{"formula": "a free-standing (001) film of 6 cation layers cut from monoclinic (P21/c) Hf0.5Zr0.5O2", "case": "Hf and Zr in alternate planes, with 2 NH3 taken up on each face per 27 Å² cell", "xc": "r2SCAN+rVV10", "remark": "not checked against measurements; sensitive to the arrangement of H", "effective coordination number in cation layer 1, counted from the surface with the higher vacuum level": 6.6, "effective coordination number in cation layer 2, counted from the surface with the higher vacuum level": 6.7, "effective coordination number in cation layer 3, counted from the surface with the higher vacuum level": 6.7, "effective coordination number in cation layer 4, counted from the surface with the higher vacuum level": 6.7, "effective coordination number in cation layer 5, counted from the surface with the higher vacuum level": 6.7, "effective coordination number in cation layer 6, counted from the surface with the higher vacuum level": 6.6}
{"formula": "unsupported 8-cation-layer (101) slab cleaved from ferroelectric o-ZrO2 (Pca21)", "case": "polar c axis, 1 O replaced by 2 F apiece on each surface per 37 Å² cell, faces labeled by the as-cut polarization", "xc": "r2SCAN+rVV10", "remark": "not checked against measurements; the film left that phase as it relaxed, and what it became depends on the search", "effective coordination number in cation layer 1, counted from the positively polarized surface": 5.8, "effective coordination number in cation layer 2, counted from the positively polarized surface": 6.4, "effective coordination number in cation layer 3, counted from the positively polarized surface": 6.7, "effective coordination number in cation layer 4, counted from the positively polarized surface": 6.7, "effective coordination number in cation layer 5, counted from the positively polarized surface": 6.7, "effective coordination number in cation layer 6, counted from the positively polarized surface": 6.7}
{"formula": "vacuum-separated HfO2 (110) slab containing 8 cation layers and constructed from the monoclinic structure (space group P21/c)", "case": "pristine surfaces, ε_biaxial = -1.5%", "xc": "r2SCAN+rVV10", "remark": "not checked against measurements", "ECN of cation layer 1 from each surface, averaged over the two sides": 5.4, "ECN of cation layer 2 from each surface, averaged over the two sides": 6.6, "ECN of cation layer 3 from each surface, averaged over the two sides": 6.8, "ECN of cation layer 4 from each surface, averaged over the two sides": 6.8}